MnTi3P6O24 (space group No. 146) was studied in r²SCAN+U, where its Poisson's ratio ν equals 0.16 and its universal anisotropy factor A_U equals 0.88.